First-principles data

| Crystal | Space group | System | Method | Remark | Result | experiment |
|---|---|---|---|---|---|---|
| Al4AsSbBi2 | P2/m | at 1 GPa | PET-MAD-S 1.6 (machine-learned potential) | - | lowest zone-centre optic mode frequency (negative when imaginary) 24.75 cm⁻¹ | - |
| Ag2ZnSnTe4 | I-42m, no. 121 | - | PBEsol | - | bulk modulus B 47 GPa | - |
| LaInAlSn | Pmmm, no. 47 | - | LDA | - | volume per atom 24.1 Å³ per atom | - |
| A15 Cr3Ge | - | -3% biaxial strain in the (001) plane | LDA | - | lowest zone-centre optic mode frequency (negative when imaginary) 162.3 cm⁻¹ | - |
| cobalt monoboride | Cmcm, no. 63 | - | TM | - | D(E) averaged from about 0.2 eV below to about 0.2 eV above EF 0.354 states/eV per atom; average Fermi velocity 3.124 10⁵ m/s | - |
| Mg2ZnCdS4 | I-4, no. 82 | - | PBEsol | - | effective mass of electrons 0.21 m_e | - |
| zinc-blende InP | F-43m | - | PBEsol | - | average lattice thermal conductivity at 300 K 65.87 W m⁻¹ K⁻¹; mean phonon thermal conductivity κph at 300 K, excluding phonon-isotope scattering 66.59 W m⁻¹ K⁻¹ | thermal conductivity = 70 W/(m K) (zincblende, 298 K) |
| Al4NAs3 | Amm2, no. 38 | +1% biaxial strain in the (010) plane | GFN1-xTB (tight binding) | doubtful: it relaxed to a cell whose proportions differ from the given one's by over 8% | volume per atom 18.5 Å³ per atom | - |
| Pb3Zn2SeTe4 | R3m | on the lattice of Hg3Zn2SeTe4 | PBEsol | without LO-TO splitting | maximum zone-center phonon frequency (no LO-TO splitting) 185 cm⁻¹ | - |
| RhAsSe | P2_13, no. 198 | at 20 GPa | PBEsol | - | volume per atom 15.6 Å³ per atom | - |
| Y4InZn | P4/mmm, no. 123 | - | SevenNet-0 (machine-learned potential) | without LO-TO splitting | maximum zone-center phonon frequency (no LO-TO splitting) 130 cm⁻¹ | - |
| Cs4Na2Li2TeSe3 | Fmm2 | - | r2SCAN | - | volume per atom 33.4 Å³ per atom | - |